MoP [P-6m2], one Cl atom captured by the P monovacancy, 6 Mo and 2 P around the chlorine atom
functional: r²SCAN
lowest of the three local vibrational mode energies of Cl (host atoms fixed): 34 meV
second-lowest of the three local vibrational mode energies of Cl (host atoms fixed): 36 meV
energy of the highest of the three local vibrational modes of Cl in a frozen host lattice: 36 meV

RuTi [Pm-3m], one Cl atom captured by the Ti monovacancy, 8 Ru and 5 Ti around the chlorine atom
functional: r²SCAN
lowest of the three local vibrational mode energies of Cl (host atoms fixed): 20 meV
second-lowest of the three local vibrational mode energies of Cl (host atoms fixed): 22 meV
energy of the highest of the three local vibrational modes of Cl in a frozen host lattice: 22 meV